DFT results

chalcopyrite CdGeP2 [I-42d], temperature: 300; HSE06; lattice thermal conductivity along the most conductive direction at room temperature from the Boltzmann transport equation with HSE06: 15.55 W m⁻¹ K⁻¹; average lattice thermal conductivity without isotope scattering at room temperature from the Boltzmann transport equation using HSE06: 16.08 W m⁻¹ K⁻¹; Γ_4ph/Γ_total of heat-carrying modes (300 K, BTE, HSE06): 11.0 %; phonon mean free path at 50% cumulative lattice thermal conductivity at room temperature (BTE, HSE06): 395.8 nm; κ_lat (a axis, 300 K, HSE06 BTE): 15.50 W m⁻¹ K⁻¹; HSE06-BTE κ_l ∥ b at room temperature: 15.50 W m⁻¹ K⁻¹ [observed: thermal conductivity 11 W/(m K) (298 K)]
TiO2-II [#60]; HSE06, on the structure from r²SCANh, of the electrons alone, at long wavelengths; n_HSE06: 2.431; HSE06 birefringence: 0.199 [observed: TiO2 (anatase, I41/amd): refractive index 2.6 (at 589 nm, natural mineral); TiO2 (rutile, P42/mnm): size of the birefringence 0.287 (mean value)]
AgHg2InTe4 [#121], temperature: 300; HSE06; lattice thermal conductivity along the most conductive direction at room temperature from the Boltzmann transport equation with HSE06: 1.35 W m⁻¹ K⁻¹; average lattice thermal conductivity without isotope scattering at room temperature from the Boltzmann transport equation using HSE06: 1.32 W m⁻¹ K⁻¹; Γ_4ph/Γ_total of heat-carrying modes (300 K, BTE, HSE06): 34.0 %; phonon mean free path at 50% cumulative lattice thermal conductivity at room temperature (BTE, HSE06): 85.8 nm; κ_lat (a axis, 300 K, HSE06 BTE): 1.35 W m⁻¹ K⁻¹; HSE06-BTE κ_l ∥ b at room temperature: 1.35 W m⁻¹ K⁻¹
Sr3P2 [I-42d]; r²SCAN; aa component of the lattice thermal conductivity tensor at room temperature (BTE with r2SCAN force constants): 1.17 W m⁻¹ K⁻¹; b-axis lattice thermal conductivity at room temperature from the Boltzmann transport equation with r2SCAN: 1.17 W m⁻¹ K⁻¹; κ_L,c(300 K) from DFT (r2SCAN) + phonon BTE: 1.21 W m⁻¹ K⁻¹; phonon mean free path at 50% cumulative lattice thermal conductivity at room temperature (BTE, r2SCAN): 31.5 nm; κ_L (avg., isotopically pure, 300 K, r2SCAN-BTE): 1.18 W m⁻¹ K⁻¹; r2SCAN BTE 4ph share of heat-carrying phonon scattering at room temperature: 7.2 %
Ca3SbBO3 [P63/mmc]; r²SCAN with independent particles and HSE06's gap, at 589 nm; refractive-index anisotropy Δn at 589 nm (when below the direct energy gap): 0.108; refractive index at 589 nm (for photon energies below the direct gap): 2.43
MgCuAs [#62]; r²SCAN; calculated direct-gap volume deformation potential a_V: -4.78 eV
Ga2GeSe [I-42d]; AMSET without the carriers' screening of phonons (r²SCAN's bands fitted to HSE06's, with spin-orbit coupling); Seebeck coefficient calculated with AMSET at 600 K and an electron concentration of 10¹⁹ cm⁻³: -124 μV/K; Fröhlich scattering rate for electrons in the pristine material at 600 K: 18.7 per ps; relative contribution of polar optical phonons to electron scattering in the pure crystal at 600 K: 90 %; electron conductivity σ_n at 600 K (10¹⁹ electrons/cm³, AMSET): 761 S/cm
Gd5Y3O12 [#24], temperature: 300, grain: 20, mass of: Gd, mass: 88.9; Boltzmann equation in r²SCAN, with Gd's mass set to 88.9; average phonon linewidth-to-frequency ratio at room temperature from the r2SCAN Boltzmann transport equation with the mass of one element modified: 1.41 %; wave-like tunneling fraction of the lattice thermal conductivity at room temperature from the Boltzmann transport equation in r2SCAN with the mass of one element altered: 7.60 %; r2SCAN BTE 4ph share of heat-carrying phonon scattering at room temperature with mass substitution on one element: 2.1 %; κ-weighted median phonon MFP at room temperature with mass substitution on one element (Boltzmann transport, r2SCAN meta-GGA): 118.5 nm
ZrSi2O6 [#15]; HSE06; calculated VBM–CBM gap: 5.88 eV
Sr3CaO4 [#65]; r²SCAN; rigidity modulus: 63 GPa; tensile modulus: 156 GPa
ZnGeAsP [I212121], temperature: 900, bands: hse06, doping: 19; Boltzmann transport at a constant relaxation time (r²SCAN's bands fitted to HSE06's, with spin-orbit coupling); Seebeck coefficient at 900 K and a hole concentration of 10¹⁹ cm⁻³ in the constant relaxation time approximation: 444 μV/K; m*_cond (10¹⁹ holes/cm³, 900 K): 0.46 mₑ; p-type complexity factor N_v*K* at 900 K and p = 10¹⁹ cm⁻³: 3.5; maximum p-type power factor at 900 K (τ = 10 fs): 66.7 μW/(cm K²); doping-optimized p-type power factor along the most favorable axis at 900 K for a 10 fs scattering time: 68.6 μW/(cm K²); p-type power factor anisotropy at 900 K (best-axis peak over worst-axis value at the same doping): 1.1
Nb4N5 [I4/m]; r²SCAN; r²SCAN fraction of the positive part of CTE(300 K) compensated by modes with γ_i < 0: 0.00 %; direction-averaged CLTE at room temperature (full QHA with r2SCAN): 7.0 10⁻⁶/K; thermal stress coefficient on Si (CTE from r2SCAN): 2.35 MPa/K